{"formula": "Co₉Y₂Zr", "sg": "No. 166", "xc": "r²SCAN", "Y 4d electron count per atom (filled states)": 2.4, "centroid of the occupied Y 4d PDOS (E_F = 0) [eV]": -2.47, "Zr 4d electron count per atom (filled states)": 3.1, "centroid of the occupied Zr 4d PDOS (E_F = 0) [eV]": -2.56, "Co 3d electron count per atom (filled states)": 7.8, "centroid of the occupied Co 3d PDOS (E_F = 0) [eV]": -2.56}
{"formula": "Cs₂I₆LiNp", "sg": "No. 166", "xc": "r²SCAN+U", "Cs 5p electron count per atom (filled states)": 6.0, "normalized first moment of the occupied Cs 5p projected density of states about the VBM [eV]": -8.17, "Np 6d electron count per atom (filled states)": 1.9, "Np 5f electron count per atom (filled states)": 4.2, "normalized first moment of the occupied Np 5f projected density of states about the VBM [eV]": -0.51, "I 5p electron count per atom (filled states)": 5.5}
{"formula": "GaPd₄Sn₃Y₂", "sg": "No. 115", "xc": "r²SCAN", "Ga 4p electron count per atom (filled states)": 2.3, "centroid of the occupied Ga 4p PDOS (E_F = 0) [eV]": -3.12, "Sn 5s electron count per atom (filled states)": 1.3, "centroid of the occupied Sn 5s PDOS (E_F = 0) [eV]": -8.00, "Sn 5p electron count per atom (filled states)": 2.8, "centroid of the occupied Sn 5p PDOS (E_F = 0) [eV]": -3.10}
{"formula": "Gd2HfN3", "sg": "P-3m1", "xc": "r²SCAN", "Gd 5d electron count per atom (filled states)": 1.6, "centroid of the occupied Gd 5d PDOS (E_F = 0) [eV]": -3.55, "Gd 4f electron count per atom (filled states)": 7.1, "centroid of the occupied Gd 4f PDOS (E_F = 0) [eV]": -4.79, "Hf 5d electron count per atom (filled states)": 2.1, "centroid of the occupied Hf 5d PDOS (E_F = 0) [eV]": -4.44}
{"formula": "Br₆PaTl", "sg": "No. 148", "xc": "r²SCAN+rVV10", "Br 4p electron count per atom (filled states)": 5.2, "normalized first moment of the occupied Br 4p projected density of states about the VBM [eV]": -1.56}
{"formula": "BaInSc", "sg": "No. 129", "xc": "r²SCAN", "In 5p electron count per atom (filled states)": 3.4, "centroid of the occupied In 5p PDOS (E_F = 0) [eV]": -0.92}
{"formula": "MgCuAl", "sg": "Fmmm", "xc": "r²SCAN", "Cu 3d electron count per atom (filled states)": 9.8, "centroid of the occupied Cu 3d PDOS (E_F = 0) [eV]": -3.95, "Al 3p electron count per atom (filled states)": 2.9, "centroid of the occupied Al 3p PDOS (E_F = 0) [eV]": -3.49}
{"formula": "Br₆S₂Sn₅", "sg": "No. 12", "xc": "r²SCAN+rVV10", "Sn 5s electron count per atom (filled states)": 1.9, "normalized first moment of the occupied Sn 5s projected density of states about the VBM [eV]": -5.25, "Sn 5p electron count per atom (filled states)": 1.5, "S 3p electron count per atom (filled states)": 4.6, "normalized first moment of the occupied S 3p projected density of states about the VBM [eV]": -3.01, "Br 4p electron count per atom (filled states)": 5.4}
{"formula": "Cl₆In₂Pa", "sg": "No. 14", "xc": "r²SCAN+rVV10", "Cl 3p electron count per atom (filled states)": 5.3, "normalized first moment of the occupied Cl 3p projected density of states about the VBM [eV]": -4.21}
{"formula": "As₂Fr₂In₂O", "sg": "No. 12", "xc": "r²SCAN+rVV10", "In 5s electron count per atom (filled states)": 1.0, "normalized first moment of the occupied In 5s projected density of states about the VBM [eV]": -5.21, "In 5p electron count per atom (filled states)": 1.5, "normalized first moment of the occupied In 5p projected density of states about the VBM [eV]": -4.06, "As 4s electron count per atom (filled states)": 1.6, "normalized first moment of the occupied As 4s projected density of states about the VBM [eV]": -9.56}
{"formula": "ScCo2B2C", "sg": "I4/mmm", "xc": "r²SCAN", "C 2p electron count per atom (filled states)": 3.5, "centroid of the occupied C 2p PDOS (E_F = 0) [eV]": -4.77}
{"formula": "Ag₄Ga₄Zn₃", "sg": "No. 47", "xc": "r²SCAN", "Ga 4p electron count per atom (filled states)": 2.3, "centroid of the occupied Ga 4p PDOS (E_F = 0) [eV]": -3.84}
{"formula": "beta-AlBO₄Pb", "xc": "r²SCAN", "Pb 6s electron count per atom (filled states)": 1.7, "normalized first moment of the occupied Pb 6s projected density of states about the VBM [eV]": -5.54, "Pb 6p electron count per atom (filled states)": 1.0, "normalized first moment of the occupied Pb 6p projected density of states about the VBM [eV]": -2.82, "Al 3p electron count per atom (filled states)": 0.7, "normalized first moment of the occupied Al 3p projected density of states about the VBM [eV]": -4.78}
{"formula": "Ag₂GdSe₄Y", "sg": "No. 35", "xc": "r²SCAN", "Ag 4d electron count per atom (filled states)": 9.8, "normalized first moment of the occupied Ag 4d projected density of states about the VBM [eV]": -3.71, "Gd 5d electron count per atom (filled states)": 1.8, "Gd 4f electron count per atom (filled states)": 7.1, "normalized first moment of the occupied Gd 4f projected density of states about the VBM [eV]": -5.24, "Y 4d electron count per atom (filled states)": 1.8}
{"formula": "NiPtY", "sg": "No. 74", "xc": "r²SCAN", "Y 4d electron count per atom (filled states)": 2.2, "centroid of the occupied Y 4d PDOS (E_F = 0) [eV]": -2.94, "Ni 3d electron count per atom (filled states)": 8.8, "centroid of the occupied Ni 3d PDOS (E_F = 0) [eV]": -1.68, "Pt 5d electron count per atom (filled states)": 8.9, "centroid of the occupied Pt 5d PDOS (E_F = 0) [eV]": -3.94}
{"formula": "AsBrZn₂", "sg": "No. 122", "xc": "r²SCAN+rVV10", "Br 4p electron count per atom (filled states)": 5.6, "normalized first moment of the occupied Br 4p projected density of states about the VBM [eV]": -3.63}